Calculated properties

We ran DFT (r2SCAN) on CaZnTeO$_{5}$ (C2/c, No. 15) and found that its effective mass of electrons is 0.37 mₑ.
We ran DFT (PBEsol) on YTaN$_{2}$O (Pmc2$_{1}$, No. 26) and found that its effective mass of electrons is 0.59 mₑ.
We ran DFT (r2SCAN) on the zirconium tin oxide ZrSnO$_{4}$ (I4$_{1}$md, No. 109) and found that its effective mass of electrons is 0.37 mₑ.
When KFeAgF6 (C2) is calculated with DFT (r2SCAN) (remark: doubtful), the effective mass of electrons is 7.84 mₑ.
We ran DFT (r2SCAN) on KTlCdSnTe$_{4}$ (I222, No. 23) and found that its effective mass of electrons is 0.32 mₑ.
We ran hybrid DFT (HSE06) on KRbCdSiS$_{4}$ (I222, No. 23) and found that its effective mass of electrons is 0.35 mₑ.
We ran DFT (PBEsol) on the copper silver cadmium iodide CuAgCdI$_{4}$ (C2, No. 5) and found that its effective mass of electrons is 0.21 mₑ.
We ran OFR2 on the strontium gold tin selenide SrAu$_{2}$SnSe$_{4}$ (I222, No. 23) (remark: doubtful) and found that its effective mass of electrons is 0.51 mₑ.
We ran SCAN+rVV10 on the ruthenium thallium fluoride RuTlF$_{6}$ (R$\bar{3}$m, No. 166) and found that its effective mass of electrons is 2.99 mₑ.
When the potassium thallium indium fluoride KTlInF$_{7}$ (Amm2, No. 38) is calculated with vdW-DF2, the effective mass of electrons is 0.46 mₑ.
We ran DFT (PBEsol) on Cs$_{2}$Cu$_{6}$S$_{2}$TeSe (Cm, No. 8) and found that its effective mass of electrons is 0.50 mₑ.
When In$_{3}$Ga$_{3}$SeTe$_{5}$ (Cm, No. 8) is calculated with rVV10 (remark: doubtful: the gap is so narrow that the bands may be inverted), the effective mass of electrons is 0.09 mₑ.
We ran DFT (LDA) on Cs$_{2}$Mg$_{2}$Zn$_{6}$AsP$_{5}$ (Fmm2, No. 42) and found that its effective mass of electrons is 0.23 mₑ.
When a nanosheet of diindium trisulfide (Cmc2$_{1}$, No. 36) (2 layers) is calculated with HSEsol, the effective mass of electrons is 0.21 mₑ.
We ran DFT (r2SCAN) on the cadmium beryllium mercury telluride CdBeHg$_{2}$Te$_{4}$ (I$\bar{4}$2m, No. 121) and found that its effective mass of electrons is 0.07 mₑ.
We ran HSE06+D3 on a nanosheet of SbSe$_{2}$ (C2/m, No. 12) (2 layers) and found that its effective mass of electrons is 0.38 mₑ.
When Zn6Hg2S6TeSe (Imm2) is calculated with DFT (r2SCAN), the effective mass of electrons is 0.13 mₑ.
We ran DFT (r2SCAN) on Cd$_{3}$Mg$_{3}$Se$_{5}$Te (Cm, No. 8) and found that its effective mass of electrons is 0.15 mₑ.
When Na$_{2}$CdSiSe$_{2}$S$_{2}$ (C2, No. 5) is calculated with AM05, the effective mass of electrons is 0.23 mₑ.
We ran DFT (r2SCAN) on ordered Rb$_{0.5}$K$_{0.5}$N$_{3}$ (I422, No. 97) and found that its effective mass of electrons is 1.18 mₑ.
When Ag2In2TeS3 (C2) is calculated with DFT (r2SCAN), the effective mass of electrons is 0.11 mₑ.
When tetragonal strontium molybdate(VI) is calculated with DFT (r2SCAN), the effective mass of electrons is 2.48 mₑ.
When the cesium rubidium thallium chloride Cs$_{3}$RbTl$_{2}$Cl$_{10}$ (Pmm2, No. 25) is calculated with DFT (PBEsol), the effective mass of electrons is 0.59 mₑ.
When a sheet of BiSbTe3 (Pmn21) (1 layer) is calculated with HISS, the effective mass of electrons is 0.13 mₑ.
We ran DFT (PBEsol) on the sodium gallium silicide NaGaSi (P6$_{3}$/mmc, No. 194) (remark: doubtful: the gap is so narrow that the bands may be inverted) and found that its effective mass of electrons is 0.32 mₑ.
When zinc metatitanate (Cmc2$_{1}$, No. 36) is calculated with DFT (LDA) (remark: doubtful), the effective mass of electrons is 1.81 mₑ.
We ran r2SCAN+D3(BJ) on InSbS (C2/m, No. 12) and found that its effective mass of electrons is 0.20 mₑ.
When silver tetraiodocadmate (I$\bar{4}$2m, No. 121) is calculated with HLE16, the effective mass of electrons is 0.59 mₑ.
We ran HLE17 on Ba$_{4}$As$_{2}$Se (Fd$\bar{3}$m, No. 227) and found that its effective mass of electrons is 0.72 mₑ.
We ran DFT (PBEsol) on Zn$_{2}$Cd$_{3}$SeTe$_{4}$ (P1, No. 1) and found that its effective mass of electrons is 0.06 mₑ.
When a sheet of Ge2SnF8 (C2/m) (1 layer) is calculated with hybrid DFT (HSE06), the effective mass of electrons is 0.66 mₑ.
When calcium molybdenum oxide (P4/nbm, No. 125) is calculated with hybrid DFT (HSE06), the effective mass of electrons is 1.49 mₑ.